Simulation summary

Q: What does HSE06 give for Cl on O's site next to Ta on Zr's site in monoclinic ZrO2 [P21/c] (in its lowest form at each charge) (remark: not checked against measurements)?
A: The transition level (0/-2) above Ev is 5.06 eV, the rate of change with pressure of ET − EV for the (0/-2) level is 17 meV/GPa and the pressure coefficient of the depth of the (0/-2) charge transition level below the conduction band edge is -20 meV/GPa.